CCSD(T)//ωB97X-D3(BJ) gives gaseous CMe2 (name: dimethylcarbon) (remark: not checked against measurements; a ground state's spin is unsure) a vertical IP of 8.38 eV and an adiabatic ionisation potential (AIP) of 7.66 eV.
r2SCAN-D4//ωB97X-D3(BJ) gives gaseous InMe(OiPr) (name: isopropoxo(methyl)indium) (remark: not checked against measurements) a vertical IP of 7.22 eV, an adiabatic ionisation potential (AIP) of 6.42 eV, an electron affinity at the fixed neutral geometry of 1.17 eV, an adiabatic electron affinity EA_ad of 1.66 eV and a vertical detachment energy (VDE) of the anion of 1.98 eV.